Simulation summary

With DFT-r2SCAN, we obtain for the (10-1) face of CuBS2 (P21) (Cu termination above S) an outward displacement of the outermost Cu atoms relative to the slab centre of -1.09 Å. With DFT-r2SCAN, we obtain for the (110) face of Cd2ZnO3 (Imm2) (a half-occupied layer of O termination above Cd) an outward displacement of the outermost O atoms relative to the slab centre of -0.31 Å. With DFT-r2SCAN, we obtain for the (100) face of silicon dicarbodiimide (Si(CN2)2) (Pn-3m) (a half-occupied layer of Si termination above 2 N) an outward displacement of the outermost Si atoms relative to the slab centre of 0.02 Å. With r²SCAN+rVV10, we obtain for the (001) face of Ag2MgSiTe4 (I-42m) (a half-occupied layer of Ag termination above 2 Te) an outward displacement of the outermost Ag atoms relative to the slab centre of -1.30 Å. Calculations on the (100) face of HfAu (P4/nmm) (HfAu termination above HfAu) with DFT-r2SCAN yield an outward displacement of the outermost Hf atoms relative to the slab centre of -0.15 Å and an outward displacement of the outermost Au atoms relative to the slab centre of -0.01 Å. With DFT-r2SCAN, we obtain for the (100) surface of FeCr2Te4 (C2/m) (ending in half a plane of Cr over 2 Te) an outward displacement of the outermost Cr atoms relative to the slab centre of -2.81 Å. Calculations on the (100) face of TiIrGe (Pnma) (Ti termination above Ir) with DFT-r2SCAN yield an outward displacement of the outermost Ti atoms relative to the slab centre of -0.47 Å. With DFT-r2SCAN, we obtain for the (111) face of fcc neptunium dihydride (H termination above Np) an outward displacement of the outermost H atoms relative to the slab centre of 0.08 Å.